Simulation summary

PBEsol run on Y3Si2I (#164), V_Si^{0} defect, simulation box of 24 atoms finished: density of states within about 0.4 eV of the Fermi level = 0.400 states/eV per atom
PBEsol run on SnSi2CGe2 (#8) finished: density of states within about 0.4 eV of the Fermi level = 0.181 states/eV per atom
r²SCAN run on In (#229) (remark: doubtful) finished: density of states within about 0.4 eV of the Fermi level = 0.523 states/eV per atom
PBE run on Pd2GeSi (#6) finished: density of states within about 0.4 eV of the Fermi level = 0.278 states/eV per atom
PBE run on B2 PdAl (Pm-3m) finished: density of states within about 0.4 eV of the Fermi level = 0.343 states/eV per atom
PBEsol run on fcc CrH2, Zr_Cr defect, 1 in every 8 substituted (remark: not the ground state) finished: density of states within about 0.4 eV of the Fermi level = 0.571 states/eV per atom, spin polarisation near the Fermi level = 13.74 %, net spin moment of the cell = 6.924 μB, largest spin moment on one atom = 1.313 μB
r²SCAN run on GaAlNAs (P3m1), neutral Ga-on-Al antisite, 36-atom cell (remark: doubtful) finished: density of states within about 0.4 eV of the Fermi level = 0.093 states/eV per atom
PBEsol run on AuSb2 (Pa-3), Cu substituting for Au, 1 in 8 finished: density of states within about 0.4 eV of the Fermi level = 0.402 states/eV per atom